rev-vdW-DF2 run on LaSeCl [Pmmn] (remark: doubtful: two programs disagree under rev-vdW-DF2) finished: computed smallest direct gap = 2.332 eV
MS1 run on InMn₂Rh₃ [P4/mmm] finished: density of states within about 0.2 eV of the Fermi level = 0.670 states/eV per atom, spin polarisation near the Fermi level = 59.54 %, largest spin moment on one atom = 3.814 μB
HSE06 run on Hf₆SnBi₂ [P6̄2c] finished: density of states within about 0.4 eV of the Fermi level = 0.421 states/eV per atom
PBEsol run on AgGe2Te3 [C2/c], +1% biaxial strain in the (010) plane finished: computed band gap = 0.00 eV
HSE06 run on InAl₅SbAs₅ [P3m1] finished: computed smallest direct gap = 1.345 eV, median energy of the optical transitions = 5.025 eV
PET-OMat-S (machine-learned potential) run on Ti₄Ga₂Sn₅Ge [Cm] finished: volume = 19.6 Å³/atom
SevenNet-0 (machine-learned potential) run on BaMgAsO₄F [C2/c] finished: shear modulus (Hill average) = 27.54 GPa, Young's modulus (Hill average) = 73.58 GPa, Poisson's ratio (Hill average) = 0.336, longitudinal speed of sound in a polycrystal = 4.982 km/s, transverse speed of sound in a polycrystal = 2.478 km/s, elastic Debye temperature = 337.3 K
r2SCAN run on V₂WSiGe₅ [P1], under uniaxial strain of -3.6% in the [010] direction, other dimensions fixed (remark: doubtful) finished: energy relative to the unstrained cell = 19.97 meV/atom